- BeZn4Se5 in I-4: DD-r2SCANH calculated band gap 3.33 eV
- trigonal Ta<sub>5</sub>TiCN<sub>5</sub> in P3m1: r2SCAN meta-GGA density 13.36 g/cm³, mean distance to the nearest neighbour 2.207 Å, lattice constant a 2.950 Å, lattice constant c 17.06 Å, mean distance from the Ti site to its 6 nearest neighbours 2.191 Å
- Pb3ZnSe2Te2 in Amm2: MN15-L hole mass (harmonic mean over directions) 0.919 m_e
- tetragonal Ni<sub>5</sub>Ag in P4/mmm: DFT-LDA magnetic moment 0.46 μB/atom
- orthorhombic ordered Mg<sub>0.8</sub>Hg<sub>0.2</sub>Se<sub>0.2</sub>Te<sub>0.8</sub> in Imm2: HSE06 hybrid DFT calculated band gap 2.18 eV
- monoclinic ordered Al<sub>0.25</sub>In<sub>0.75</sub>Sb<sub>0.25</sub>As<sub>0.75</sub> in Pm: HSE06 hybrid DFT calculated band gap 0.30 eV
- monoclinic CoCu<sub>2</sub>Ni in C2/m: HSE03 (remark: doubtful: the run may have ended in a false, metastable or unconverged electronic or spin state) highest zone-centre vibration of the computed cell 268.6 cm⁻¹
- hexagonal BaHfAu<sub>2</sub>Ga<sub>2</sub> in P-6m2: PET-OMat-S (machine-learned potential) lowest optical phonon at the zone centre (negative if imaginary) 53.50 cm⁻¹
- Li2MgZnBi2 in P-4m2, on the lattice of Li2MgZnSb2: BLYP lowest optical phonon at the zone centre (negative if imaginary) 33.11 cm⁻¹
- tetragonal PdNiSn<sub>4</sub> in P4/mmm: AM05 density of states within about 0.4 eV of the Fermi level 0.399 states/eV per atom
- ScGa2 in P6/mmm: DFT (PBEsol) density 5.931 g/cm³, lattice constant a 4.313 Å, lattice constant c 3.204 Å
- AlB3N4 in Cm, +1.6% uniaxial strain along [100]: vdW-DF-C09 energy relative to the unstrained cell 1.318 meV/atom, uniaxial stress, positive in tension 3.071 GPa